DFT results

A Zn atom (bonded to 4 O; 3.79 Å from the defect) at an O vacancy (charge +2; the missing O was bonded to 2 In and 2 Zn; nearest metals Zn at 2.3 Å, In at 2.3 Å, In at 2.4 Å, Zn at 2.9 Å and Zn at 3.2 Å) in amorphous indium gallium zinc oxide with an atomic ratio of In:Ga:Zn = 1:1:2 was studied in r2SCAN (remark: such values missed their lab check; a learned potential made the glass; includes a lasting rearrangement of the glass), where its nuclear quadrupole coupling constant C_Q of ⁶⁷Zn equals -27.0 MHz and its quadrupolar asymmetry equals 0.86.
Within r2SCAN, a Zn atom (bonded to 4 O; 3.08 Å from the defect) at interstitial H (charge -1; as H on metal; nearest metals Zn at 1.6 Å, In at 2.0 Å, Zn at 2.4 Å, Zn at 2.7 Å and Zn at 3.1 Å) in amorphous InZnO_x (In/Zn = 1/1) (remark: such values missed their lab check; a learned potential made the glass; usually not the lowest form at this charge; includes a lasting rearrangement of the glass) is found to have a nuclear quadrupole coupling constant C_Q of ⁶⁷Zn of 31.9 MHz and a quadrupolar asymmetry of 0.64.
Within r2SCAN, a Zn atom (bonded to 4 O at 1.84 to 2.32 Å) in amorphous Ga-Zn oxide (Ga:Zn = 1:2) (defect-free, quenched sample 3) (remark: such values missed their lab check; a learned potential made the glass; the sign means little, as η is near 1) is found to have a nuclear quadrupole coupling constant C_Q of ⁶⁷Zn of 37.8 MHz and a quadrupolar asymmetry of 0.97.
Within HSE06 on r2SCAN geometries, a Zn atom (bonded to 4 O at 1.97 to 2.04 Å) in amorphous indium gallium zinc oxide with an atomic ratio of In:Ga:Zn = 5:1:3 (defect-free, quenched sample 5) (remark: such values missed their lab check; a learned potential made the glass; the sign means little, as η is near 1) is found to have a nuclear quadrupole coupling constant C_Q of ⁶⁷Zn of 10.0 MHz.
A Zn atom (bonded to 4 O at 1.88 to 2.12 Å) in amorphous GaZnO_x (Ga/Zn = 1/1) (defect-free, quenched sample 6) was studied in HSE06 on r2SCAN geometries (remark: such values missed their lab check; a learned potential made the glass), where its nuclear quadrupole coupling constant C_Q of ⁶⁷Zn equals 26.8 MHz.
Within HSE06 on r2SCAN geometries, a Zn atom (bonded to 4 O; 3.68 Å from the defect) at two interstitial H from a split H2 (charge 0; as one H on metal and a hydroxyl; the metals nearest to either H are Zn at 1.8 Å, In at 2.0 Å, Zn at 2.5 Å, In at 2.6 Å and In at 2.6 Å) in amorphous InZnO_x (In/Zn = 2/1) (remark: such values missed their lab check; a learned potential made the glass) is found to have a nuclear quadrupole coupling constant C_Q of ⁶⁷Zn of 31.1 MHz.
Within HSE06 on r2SCAN geometries, a Zn atom (bonded to 4 O; 3.85 Å from the defect) (the lower in coupling of 2 such) at two interstitial H from a split H2 (charge 0; as one H on metal and a hydroxyl; the metals nearest to either H are Zn at 1.6 Å, Zn at 2.4 Å, Zn at 2.5 Å, In at 2.6 Å and In at 2.7 Å) in amorphous In-Zn oxide (In:Zn = 1:5) (remark: such values missed their lab check; a learned potential made the glass; includes a lasting rearrangement of the glass) is found to have a nuclear quadrupole coupling constant C_Q of ⁶⁷Zn of 19.7 MHz.
Within LAK on r2SCAN geometries, a Zn atom (bonded to 5 O; 3.91 Å from the defect) at an O vacancy holding one H (charge -1; as H on metal; the missing O was bonded to 2 In, 1 Ga and 1 Zn; nearest metals Zn at 1.8 Å, Ga at 2.0 Å, In at 2.2 Å, In at 2.6 Å and In at 3.3 Å) in amorphous indium gallium zinc oxide with an atomic ratio of In:Ga:Zn = 3:2:1 (remark: such values missed their lab check; a learned potential made the glass; it may ionize in a larger cell; metals trap two of the electrons, and in HSE06 such forms are almost never as stable as charge +1; includes a lasting rearrangement of the glass) is found to have a nuclear quadrupole coupling constant C_Q of ⁶⁷Zn of -10.9 MHz.
A Zn atom (bonded to 3 O; to 4 O without the defect; 2.70 Å from the defect) at an O vacancy with one H 2.0 Å away (charge -1; as H on metal; the missing O was bonded to 2 Ga and 2 Zn; the metals nearest to the vacant site are Ga at 1.5 Å, Zn at 1.6 Å, Ga at 2.0 Å, Zn at 2.7 Å and Zn at 2.8 Å) in amorphous GaZnO_x (Ga/Zn = 2/1) was studied in HSE06 on r2SCAN geometries (remark: such values missed their lab check; a learned potential made the glass; metals trap two of the electrons), where its nuclear quadrupole coupling constant C_Q of ⁶⁷Zn equals 55.6 MHz.
Within HSE06 on r2SCAN geometries, a Zn atom (bonded to 4 O; 3.74 Å from the defect) at an O vacancy with one H 2.7 Å away (charge -1; as H on metal; the missing O was bonded to 1 In, 1 Ga and 1 Zn; the metals nearest to the vacant site are Ga at 1.6 Å, Zn at 1.7 Å, In at 2.3 Å, Zn at 3.2 Å and Zn at 3.7 Å) in amorphous indium gallium zinc oxide with an atomic ratio of In:Ga:Zn = 5:1:6 (remark: such values missed their lab check; a learned potential made the glass; it may ionize in a larger cell; metals trap two of the electrons, and in HSE06 such forms are almost never as stable as charge +1) is found to have a nuclear quadrupole coupling constant C_Q of ⁶⁷Zn of 29.0 MHz.
Within HSE06 on r2SCAN geometries, a Zn atom (bonded to 4 O at 1.89 to 2.10 Å) in amorphous InZnO_x (In/Zn = 1/3) (defect-free, quenched sample 6) (remark: such values missed their lab check; a learned potential made the glass) is found to have a nuclear quadrupole coupling constant C_Q of ⁶⁷Zn of -28.6 MHz.
A Zn atom (bonded to 4 O at 1.96 to 1.99 Å) in amorphous GaZnO_x (Ga/Zn = 1/5) (defect-free, quenched sample 3) was studied in r2SCAN (remark: such values missed their lab check; a learned potential made the glass), where its nuclear quadrupole coupling constant C_Q of ⁶⁷Zn equals 30.8 MHz and its quadrupolar asymmetry equals 0.16.
A Zn atom (bonded to 4 O; 2.09 Å from the defect) at an O vacancy holding one H (charge +1; as H on metal; the missing O was bonded to 5 Zn; nearest metals Zn at 1.9 Å, Zn at 2.0 Å, Zn at 2.1 Å, Zn at 2.4 Å and Zn at 2.5 Å) in amorphous In-Zn oxide (In:Zn = 1:2) was studied in HSE06 on r2SCAN geometries (remark: such values missed their lab check; a learned potential made the glass), where its nuclear quadrupole coupling constant C_Q of ⁶⁷Zn equals 23.2 MHz.
Within HSE06 on r2SCAN geometries, a Zn atom (bonded to 6 O; to 5 O without the defect; 3.45 Å from the defect) at interstitial H (charge -1; as a hydroxyl; nearest metals Ga at 2.3 Å, Zn at 2.5 Å, Zn at 3.0 Å, In at 3.2 Å and Zn at 3.4 Å) in amorphous indium gallium zinc oxide with an atomic ratio of In:Ga:Zn = 1:3:2 (remark: such values missed their lab check; a learned potential made the glass; metals trap two of the electrons, and in HSE06 such forms are almost never as stable as charge +1; the sign means little, as η is near 1) is found to have a nuclear quadrupole coupling constant C_Q of ⁶⁷Zn of -18.5 MHz.
Within HSE06 on r2SCAN geometries, a Zn atom (bonded to 4 O at 1.92 to 2.08 Å) in amorphous indium gallium zinc oxide with an atomic ratio of In:Ga:Zn = 1:3:6 (defect-free, quenched sample 5) (remark: such values missed their lab check; a learned potential made the glass) is found to have a nuclear quadrupole coupling constant C_Q of ⁶⁷Zn of 22.6 MHz.
Within HSE06 on r2SCAN geometries, a Zn atom (bonded to 4 O; 3.99 Å from the defect) at an O vacancy (charge 0; the missing O was bonded to 3 Zn; nearest metals Zn at 1.6 Å, Zn at 1.7 Å, Zn at 2.1 Å, Zn at 3.0 Å and Zn at 3.0 Å) in amorphous indium gallium zinc oxide with an atomic ratio of In:Ga:Zn = 1:1:4 (remark: such values missed their lab check; a learned potential made the glass) is found to have a nuclear quadrupole coupling constant C_Q of ⁶⁷Zn of -19.9 MHz.
A Zn atom (bonded to 4 O; 3.82 Å from the defect) at an O vacancy (charge +2; the missing O was bonded to 2 In and 1 Zn; nearest metals Zn at 2.1 Å, In at 2.4 Å, In at 2.8 Å, Zn at 3.1 Å and Zn at 3.1 Å) in amorphous indium gallium zinc oxide with an atomic ratio of In:Ga:Zn = 2:1:3 was studied in r2SCAN (remark: such values missed their lab check; a learned potential made the glass; includes a lasting rearrangement of the glass), where its nuclear quadrupole coupling constant C_Q of ⁶⁷Zn equals -15.5 MHz and its quadrupolar asymmetry equals 0.68.
Within r2SCAN, a Zn atom (bonded to 4 O; 3.81 Å from the defect) at an O vacancy (charge 0; the missing O was bonded to 4 In; nearest metals In at 1.8 Å, In at 1.9 Å, In at 2.3 Å, In at 2.8 Å and Zn at 3.8 Å) in amorphous indium gallium zinc oxide with an atomic ratio of In:Ga:Zn = 3:1:1 (remark: such values missed their lab check; a learned potential made the glass; the structure isn't a minimum in HSE06; includes a lasting rearrangement of the glass) is found to have a nuclear quadrupole coupling constant C_Q of ⁶⁷Zn of 11.4 MHz and a quadrupolar asymmetry of 0.39.
A Zn atom (bonded to 3 O at 1.88 to 1.92 Å) in amorphous GaZnO_x (Ga/Zn = 5/1) (defect-free, quenched sample 4) was studied in HSE06 on r2SCAN geometries (remark: such values missed their lab check; a learned potential made the glass), where its nuclear quadrupole coupling constant C_Q of ⁶⁷Zn equals 49.7 MHz.
Within HSE06 on r2SCAN geometries, a Zn atom (bonded to 4 O at 1.91 to 2.08 Å) in amorphous indium gallium zinc oxide with an atomic ratio of In:Ga:Zn = 1:4:1 (defect-free, quenched sample 7) (remark: such values missed their lab check; a learned potential made the glass) is found to have a nuclear quadrupole coupling constant C_Q of ⁶⁷Zn of 49.5 MHz.
A Zn atom (bonded to 5 O; to 4 O without the defect; 3.92 Å from the defect) at an O vacancy (charge +2; the missing O was bonded to 4 In; nearest metals In at 2.0 Å, In at 2.5 Å, In at 2.9 Å, In at 3.0 Å and Zn at 3.2 Å) in amorphous InZnO_x (In/Zn = 5/1) was studied in HSE06 on r2SCAN geometries (remark: such values missed their lab check; a learned potential made the glass; includes a lasting rearrangement of the glass), where its nuclear quadrupole coupling constant C_Q of ⁶⁷Zn equals -15.4 MHz.
A Zn atom (bonded to 3 O; to 5 O without the defect; 2.73 Å from the defect) at an O vacancy holding one H (charge -1; as H on metal; the missing O was bonded to 2 In, 1 Ga and 1 Zn; nearest metals In at 1.7 Å, Ga at 2.0 Å, In at 2.4 Å, Zn at 2.7 Å and Zn at 3.4 Å) in low-density a-InGaZnO4 model with ρ = 4.75 g·cm⁻³ was studied in HSE06 on r2SCAN geometries (remark: such values missed their lab check; a learned potential made the glass; it may ionize in a larger cell; metals trap two of the electrons, and in HSE06 such forms are almost never as stable as charge +1; the sign means little, as η is near 1), where its nuclear quadrupole coupling constant C_Q of ⁶⁷Zn equals -47.1 MHz.
Within r2SCAN, a Zn atom (bonded to 4 O; 2.95 Å from the defect) at an O vacancy with one H 3.2 Å away (charge -1; as H on metal; the missing O was bonded to 2 In, 1 Ga and 1 Zn; the metals nearest to the vacant site are Ga at 1.5 Å, In at 1.9 Å, In at 2.1 Å, Ga at 3.7 Å and In at 3.8 Å) in amorphous In-Ga-Zn oxide (In:Ga:Zn = 4:1:1) (remark: such values missed their lab check; a learned potential made the glass; it may ionize in a larger cell; metals trap two of the electrons, and in HSE06 such forms are almost never as stable as charge +1; includes a lasting rearrangement of the glass; the sign means little, as η is near 1) is found to have a nuclear quadrupole coupling constant C_Q of ⁶⁷Zn of -17.5 MHz and a quadrupolar asymmetry of 0.94.
Within r2SCAN, a Zn atom (bonded to 4 O at 1.91 to 1.97 Å) in amorphous indium gallium zinc oxide with an atomic ratio of In:Ga:Zn = 2:3:1 (defect-free, quenched sample 7) (remark: such values missed their lab check; a learned potential made the glass; the sign means little, as η is near 1) is found to have a nuclear quadrupole coupling constant C_Q of ⁶⁷Zn of 15.6 MHz and a quadrupolar asymmetry of 0.92.